Calculated properties

At the HSE06 on r2SCAN geometries level, an O atom (bonded to 1 Ga and 2 Zn at 1.84 to 1.95 Å) in amorphous Ga-Zn-O with Ga:Zn = 1:5 (defect-free, melt-quenched sample 4) (remark: such values missed their lab check; a learned potential made the glass) shows a ¹⁷O C_Q of 5.45 MHz.
According to r2SCAN+rVV10, the reaction Si-O + HBr → Si-Br + H-O of one molecule with one Si-O bond in OSG (SiCOH) with one methyl group per three Si atoms (modeled as Si30C10O55H30) (TS for attack on Si with 4 O ligands, at one bond of length 1.62 Å selected for a low transition state, leaving O attached to 2 Si at 122° relative to the bond) (remark: the glass is a bond-switching model; the attacked bond doesn't fully break) has an atoms-in-molecules (AIM) charge on the Si undergoing attack of 3.18 e, a QTAIM charge of the leaving O atom of -1.55 e, a Bader charge of the bromine from the molecule of -0.63 e and a transferred-H Bader charge of 0.61 e.
At the r2SCAN on HSE06 geometries level, the sulfur–tin complex (S(O)–Sn(Si)) in alpha-quartz silicon dioxide (No. 154) (charge -1, spin 1/2, about C1 symmetry, nucleus: Si with 4 O at 1.57 to 1.63 Å, 3.37 Å from the atom with the most spin) (remark: the isotropic part lacks core polarization) shows a ²⁹Si a_iso of -9.26 MHz and an A_dip(²⁹Si) (A∥ = A_iso + 2A_dip) of -0.48 MHz.
According to DFT-PBEsol, Be on Ta's site in rock-salt TaC (Fm-3m) (remark: not checked against measurements) has a P_min, lowest principal value of the elastic dipole tensor P_ij (P > 0 for expansion) of -7.6 eV, a second-largest principal component of the elastic dipole tensor (positive if the defect expands the lattice) of -7.6 eV and a P_1 (elastic dipole principal values ordered P_1 ≥ P_2 ≥ P_3, positive for dilatation of the crystal) of -4.6 eV.
According to RPBE+D4, Co substituting for Al at the coincidence interface of Al-terminated θ-CuAl2(001) with two sheets of graphene (one solute atom per 1.08 nm², matched at 3:20 surface cells, rotated by 15°, graphene strained by 3.5% and -0.4%) (remark: the same calculation in r2SCAN missed its lab check; an idealized interface, with no sites tried inside the graphene; its dispersion energy is unsure; its electronic state is unsure) has a Δ(2γ_int) per solute atom in the Rice-Wang model, solute on the CuAl2 fracture surface (negative = embrittling) of -0.12 eV.
At the level of a mean-field microkinetic model on r2SCAN+rVV10//rev-vdW-DF2 (worse than guessing on published processes), ABC-type thermal ALD of Rh on Rh(100) (A = [RhCl(CO)2]2, B = O3, C = H2) (doses: 10 Pa for 2 s then 100 Pa for 10 s then 100 Pa for 10 s, with 5 s purges) (remark: this model missed its lab check; the model has no sink for the precursor's carbon, so any that stays limits growth; no sign that the precursor is stable; saturation is unsure, as dense layers rebuild the surface) shows an upper edge of the ALD window within the scanned range of 50 to 400 °C of 300 °C.
At the r2SCAN+rVV10 level, the reaction CH3Cl(g) → CH3* + Cl* (dissociative adsorption) at two neighbouring atoms of a step's edge (bare Si and bare Si) on bilayer-stepped 4H-SiC(000-1), otherwise H-saturated (2.62 nm² surface cell) (remark: not checked against measurements; a structure isn't fully relaxed; its electronic state is in doubt) shows a ΔE_rxn from the separated reactants to the product of -4.67 eV.
At the HISS level, a Ge dangling bond (backed by three Ge) near the interface of SiO2 on Ge(001) (0.7 Å into the Ge from interface 1, Fermi level at the VBM of Ge, against H2 molecules) (remark: one site in one model; not checked against measurements) shows an E_f from the H-passivated site, q = +1 of 1.26 eV, an E_f from the H-passivated site, q = 0 of 0.93 eV and an E_f from the H-passivated site, q = -1 of 1.16 eV.
According to HSE06 ΔSCF on r2SCAN geometries, a Zn atom (with a share of the trapped electrons; neighbours O at 1.93, 2.00 and 2.08 Å; nearest metal In at 2.52 Å; 1.8 Å from the defect) at an O vacancy with one H 2.7 Å away (charge -1; as H on metal; the missing O was bonded to 1 In, 1 Ga and 1 Zn; the metals nearest to the vacant site are Zn at 1.8 Å, In at 1.8 Å, In at 2.8 Å, In at 2.9 Å and Ga at 3.1 Å) in a-InGaZnO (In:Ga:Zn = 4:2:3) (remark: not checked against measurements; a learned potential made the glass; metals trap two of the electrons, and in HSE06 such forms are almost never as stable as charge +1; without the cell's charged background, about 0.2 eV higher per unit of positive charge) has a zinc 2p core-level binding energy minus its mean value in the film without defects of -0.18 eV.
According to PBEsol on r2SCAN+rVV10 geometries, a free-standing (10-10) film of 10 cation layers cut from α (corundum, R-3c) Ga2O3 (indexed on a 5.0 × 5.0 × 13.4 Å cell, with 3 HF taken up on each face per 67 Å² cell) (remark: not checked against measurements) has a surface energy per unit area (mean of both faces, relative to the crystal and free HF at 0 K) of 0.30 J/m², an E_rel (ref. bulk β C2/m + free HF, T = 0 K) of 87.4 meV per cation, a bulk polymorph energy of the parent structure relative to β (C2/m) of 24.7 meV per cation and an integral adsorption energy per HF, starting from the uncovered film (negative for exothermic uptake) of -1.814 eV.
At the r2SCAN+rVV10 level, a wurtzite Al0.67Sc0.33N(0001) film sandwiched between two Pt(111) electrodes under short-circuit boundary conditions (thickness 8 cation planes, zigzag-ordered alloy, fcc Pt electrode strained to the film, abrupt single-domain model, top-interface electrode layer adjacent to the film made entirely of Ta, polarization oriented away from the top interface) (remark: not checked against measurements) shows a mean out-of-plane polar shift between the cation and anion sublattices in the bulk of 0.50 angstrom.
According to DFT (r2SCAN), an O atom (neighbours Zn at 1.94 Å (which has 4 O), Zn at 1.96 Å (4 O), Zn at 2.01 Å (4 O), Zn at 2.01 Å (3 O); 2.4 Å from the defect) at an O vacancy (charge 0; the missing O was bonded to 2 In and 1 Zn; nearest metals Zn at 1.2 Å, In at 1.9 Å, In at 2.1 Å, Zn at 3.2 Å and Zn at 3.4 Å) in amorphous In-Zn-O with In:Zn = 1:3 (remark: such values missed their lab check; a learned potential made the glass) has a ¹⁷O C_Q of -1.27 MHz and a η_Q of 0.81.